{"formula": "MnCrAs₂", "sg": "Pmn2₁", "case": "(100) plane strained biaxially by +1%, remaining dimensions unchanged", "xc": "HSE", "remark": "doubtful: it relaxed to a cell whose proportions differ from the given one's by over 8%", "calculated band gap E_g [eV]": 0.00}
{"formula": "ordered ZrSn₀.₅Si₀.₅O₄", "sg": "Imm2", "xc": "r²SCAN", "E_form [eV per atom]": -2.94}